{"compound": "rutile TiO2 with 1 Ti replaced by Mg and 1 oxygen vacancy in a supercell of 8 formula units", "system": "(101) film strained to lattice-match RuO2, minimum-energy configuration among those sampled, P1 space group", "method": "LDA", "remark": "not checked against measurements; for one orientation of the dopants; the film keeps a shear from its dopants' order", "strain imposed on the film's plane through the basal lattice constant (positive if tensile) [%]": -2.95, "strain imposed on the film's plane through lattice constant c (positive if tensile) [%]": 4.24}
{"compound": "rutile TiO2 with 2 Ti replaced by Y and 1 oxygen vacancy in a supercell of 8 formula units", "system": "(101) film strained to lattice-match SnO2, minimum-energy configuration among those sampled, P1 space group", "method": "PBEsol", "remark": "not checked against measurements; the film keeps a shear from its dopants' order", "strain imposed on the film's plane through the basal lattice constant (positive if tensile) [%]": 0.45, "strain imposed on the film's plane through lattice constant c (positive if tensile) [%]": 2.93}